{"compound": "sapphire (Al2O3)", "system": "F replacing O neighboring an O monovacancy, charge state +1", "method": "r²SCAN", "remark": "such values missed their lab check", "initial-state O 1s binding-energy shift from the perfect crystal (one atom 2.3 Å from the defect's centre, the lower in value of 2 sorts there) [eV]": 0.60, "initial-state O 1s binding-energy shift from the perfect crystal (one atom 2.3 Å from the defect's centre, the higher in value of 2 sorts there) [eV]": 0.67, "initial-state O 1s binding-energy shift from the perfect crystal (one atom 2.9 Å from the defect's centre) [eV]": 0.57, "initial-state O 1s binding-energy shift from the perfect crystal (mean over 2 atoms 3.5 Å from the defect's centre, the lower in value of 2 sorts there) [eV]": 0.47, "initial-state O 1s binding-energy shift from the perfect crystal (one atom 3.5 Å from the defect's centre, the higher in value of 2 sorts there) [eV]": 0.61, "initial-state O 1s binding-energy shift from the perfect crystal (one atom 3.6 Å from the defect's centre) [eV]": 0.56}
{"compound": "baddeleyite-type HfO2", "system": "interstitial N, net charge -1, at the O lattice position having 3 Hf atoms 2.04 to 2.14 Å away", "method": "r²SCAN", "remark": "such values missed their lab check", "initial-state O 1s binding-energy shift from the perfect crystal (one atom 1.5 Å from the defect's centre) [eV]": 1.39, "initial-state O 1s binding-energy shift from the perfect crystal (one atom 2.5 Å from the defect's centre) [eV]": -0.36, "initial-state O 1s binding-energy shift from the perfect crystal (one atom 2.7 Å from the defect's centre, the 3rd highest in value of 3 sorts there) [eV]": -0.34, "initial-state O 1s binding-energy shift from the perfect crystal (mean over 2 atoms 2.7 Å from the defect's centre, the 2nd highest in value of 3 sorts there) [eV]": -0.22, "initial-state O 1s binding-energy shift from the perfect crystal (one atom 2.7 Å from the defect's centre, the highest in value of 3 sorts there) [eV]": -0.13, "initial-state O 1s binding-energy shift from the perfect crystal (one atom 2.9 Å from the defect's centre) [eV]": -0.19}
{"compound": "low quartz (SiO2)", "system": "N replacing O neighboring interstitial Li, charge state 0", "method": "r²SCAN", "remark": "such values missed their lab check", "initial-state O 1s binding-energy shift from the perfect crystal (one atom 2.1 Å from the defect's centre) [eV]": 0.03, "initial-state O 1s binding-energy shift from the perfect crystal (one atom 2.7 Å from the defect's centre, the lower in value of 2 sorts there) [eV]": -0.44, "initial-state O 1s binding-energy shift from the perfect crystal (mean over 2 atoms 2.7 Å from the defect's centre, the higher in value of 2 sorts there) [eV]": 0.71, "initial-state O 1s binding-energy shift from the perfect crystal (one atom 2.9 Å from the defect's centre) [eV]": -0.55, "initial-state O 1s binding-energy shift from the perfect crystal (one atom 3.1 Å from the defect's centre) [eV]": -0.33, "initial-state O 1s binding-energy shift from the perfect crystal (one atom 3.2 Å from the defect's centre) [eV]": -0.33}
{"compound": "beta-Ga2O3", "space_group": "C2/m", "system": "vacancy of Ga, charge -3, on the Ga site with 4 O at 1.84 to 1.87 Å", "method": "r²SCAN", "remark": "such values missed their lab check", "initial-state O 1s binding-energy shift from the perfect crystal (mean over 2 atoms 1.9 Å from the defect's centre) [eV]": -1.78, "initial-state O 1s binding-energy shift from the perfect crystal (mean over 4 atoms 2.0 Å from the defect's centre) [eV]": -1.76, "initial-state O 1s binding-energy shift from the perfect crystal (mean over 2 atoms 3.8 Å from the defect's centre) [eV]": -2.25}